[rev-vdW-DF2] adsorbed NbCl5 reacting with adsorbed Si to give adsorbed NbCl4 plus adsorbed SiCl on the Si-terminated (10-12) surface of NbSi2 precovered with 13.7 Si per nm², surface cell area 1.53 nm² (remark: the layer has a lower arrangement that the search missed): dTS(Nb-Cl), breaking bond = 2.64 Å, d(Cl–Si) at the transition state for the incipient bond = 2.51 Å, magnitude of the imaginary frequency at the transition state in the rigid-slab approximation = 23 cm⁻¹, transition-state net Bader charge of the adsorbate = -0.14 e, zero-point energy contribution to the forward activation barrier = -0.02 eV